DFT results

r2SCAN meta-GGA run on Zn₉La₂Sr (R3̄m) finished: mean atoms-in-molecules (AIM) charge on Sr = 1.32 e, mean atoms-in-molecules (AIM) charge on La = 1.15 e, mean atoms-in-molecules (AIM) charge on Zn = -0.40 e
r2SCAN meta-GGA run on Au₃AgMg₄Sr₂ (P4̄m2) finished: mean atoms-in-molecules (AIM) charge on Sr = 1.40 e, mean atoms-in-molecules (AIM) charge on Mg = 1.43 e, mean atoms-in-molecules (AIM) charge on Ag = -1.31 e, mean atoms-in-molecules (AIM) charge on Au = -2.41 e
r2SCAN meta-GGA run on AlLa₂Ge₃ (Imm2) finished: mean atoms-in-molecules (AIM) charge on La = 1.42 e, mean atoms-in-molecules (AIM) charge on Al = 0.89 e, mean atoms-in-molecules (AIM) charge on Ge = -1.24 e
r2SCAN meta-GGA run on Cr4Mn5 (I4/mmm) finished: mean atoms-in-molecules (AIM) charge on Cr = 0.05 e, mean atoms-in-molecules (AIM) charge on Mn = -0.04 e